{"compound": "GeNiZr", "space_group": "P-62m, no. 189", "method": "r2SCAN meta-GGA", "bulk modulus [GPa]": 155}